DFT results

In the lab, MgTe (wurtzite, P63mc) shows a formation enthalpy of -1.085 eV/atom (298 K). r²SCAN+rVV10 predicts that B8 MgTe (spin-restricted) has a formation energy of -1.01 eV atom⁻¹.
r²SCAN+rVV10 predicts that cubic AlGa₃Sb₄ (P4̄3m) has a bulk modulus B0 of 56 GPa.
As measured, Al2Te3 (phase not stated) has a band gap of 2.4 eV. DD-r²SCANH with spin-orbit coupling predicts that orthorhombic Al₂Te₃ (Cmc2₁) has a calculated band-gap energy of 2.47 eV.
r²SCAN gives monoclinic Au₁₄Zr₃₂C₁₆PS (P2₁/m) a formation energy of -0.83 eV atom⁻¹.
When FeAs (westerveldite, Pnma) is measured, the formation enthalpy is -43.51 kJ/mol (298.15 K). r²SCAN gives FeAs (P4/nmm) a formation energy of 0.10 eV atom⁻¹.
GGA-PBEsol gives rhombohedral RuSn₁₄Te₁₃ (R3̄) a calculated band-gap energy of 0.00 eV.
GW (G₀W₀@HSE06) gives rhombohedral CdHgTe₂ (R3m) (start: HSE06) a calculated band-gap energy of 0.78 eV.
r²SCAN predicts that Ti24N31 (Cmmm) has an atomic volume of 10.6 A^3/atom.
r²SCAN predicts that hexagonal PtW₃C₂ (P6̄m2) has a bulk modulus B0 of 355 GPa.
r²SCAN gives a (101) slab of tetragonal Mn₃B (P4₂/n) a surface formation energy of 2.18 J m⁻².
GGA-PBEsol predicts that a (321) slab of cubic Pa₄Ge₃ (I4̄3d) has a surface formation energy of 1.63 J m⁻².
HSE gives GaZrTe3 (R-3) a calculated minimum direct band gap of 1.06 eV and a calculated Eg (with SOC) of 0.45 eV.